Calculated properties

Crystal, Symmetry, Functional, Result, measured
wurtzite ZnTe, -, DFT (PBEsol), lowest zone-centre optic mode frequency (negative when imaginary) 42.28 cm⁻¹; mean phonon thermal conductivity κph at a temperature of 300 K 17.63 W/(m·K); in-plane (⊥ c) lattice thermal conductivity at 300 K 17.52 W/(m·K); κL along the c axis at 300 K 17.87 W/(m·K); mean κ_lat of the monoisotopic crystal at T = 300 K 18.29 W/(m·K), "ZnTe (F-43m): thermal conductivity 0.18 W/(cm K) (300 K, lattice part); ZnTe (cubic, F-43m): thermal conductivity 0.18 W/(cm K) (300 K)"
CsNaTe, P4/nmm, HSE06 hybrid DFT, highest Gamma-point phonon wavenumber of the calculated cell 176.0 cm⁻¹, -